First-principles data

Calculations on rhombohedral Fe₄Co (space group R3̄m) with PBE yield an electron spin polarization in an energy window around EF of -7.58 % and a largest local magnetic moment (spin contribution) of 2.587 μB.
Calculations on an ultrathin sheet of Pb₃GeSSe₂Te with PBE yield an enthalpy of formation of -0.37 eV per atom.
With PBEsol, we obtain for orthorhombic Si₅C (space group Imm2) a lattice parameter along the a axis of 3.541 Å, a lattice constant b of 10.82 Å, a unit-cell parameter c of 5.092 Å, a mass density of 2.595 g cm⁻³, an average nearest-neighbor distance of 2.061 Å and a min. internuclear distance of 1.907 Å.
Calculations on orthorhombic CdZn₃SeS₂Te (space group Pmm2) with PBE yield a lattice parameter along the a axis of 4.099 Å, a lattice constant b of 4.123 Å, a unit-cell parameter c of 11.68 Å, a mass density of 4.874 g cm⁻³, an average nearest-neighbor distance of 2.467 Å and a Se–neighbour distance averaged over the 4 closest atoms of 2.571 Å.
With PBE, we obtain for the (100) facet of tetragonal CuBiOTe (space group P4/nmm) (thickness t = 6.1 Å) (remark: doubtful) a mean density of states in a window of roughly ±0.2 eV centred on EF of 0.160 states/eV per atom.
With PBEsol, we obtain for the (110) surface of CuTlSe2 (space group I-42d) (8.3 Å film) a theoretical bandgap energy of 0.20 eV.
With PET-OMat-S (machine-learned potential), we obtain for CoPtNi2Si4 (space group P21/m) a volume per atom of 12.9 Å³/atom.
Calculations on an ultrathin sheet of monoclinic Bi₂Sb₄Se₃Te₆ (space group C2/m) (number of layers: 2) with PBEsol+D3(BJ) yield an ionization energy of 4.77 eV.
With PBE+D3(BJ), we obtain for a sheet of InSbSeTe2 (space group R3m) (1 layer) a cleavage energy Ecl of 0.45 J/m^2.
With PBE, we obtain for the (11-20) surface of YAuGe (space group P63mc) (9.0 Å film) an electron work function of 3.84 eV.
With PET-OMat-S (machine-learned potential), we obtain for a neutral antimony-on-phosphorus antisite in trigonal Al₂PSb (space group P3m1) (36-atom cell, chemical potentials of the pure elements) a defect formation energy of 0.70 eV.
Calculations on the (010) surface of Ta2O5 (space group Cmmm) (13.1 Å film) with BLYP yield a specific surface energy of 0.52 J/m^2.